tetragonal LaRh2Si2N in I4/mmm / DFT (PBEsol) / room-temperature resistivity 28.0 μΩ-cm
Pb2Ge3Si3 in Pm / r2SCAN+SOC / formation energy per atom 0.22 eV atom⁻¹
trigonal Pb2CoZnO2Se2 in P3m1 / DFT-LDA (remark: not the ground state) / calculated energy band gap 0.00 eV
Ba2Al7Sn in P-4m2 / optB88-vdW / DOS near EF (about ±0.2 eV) 0.272 states/eV per atom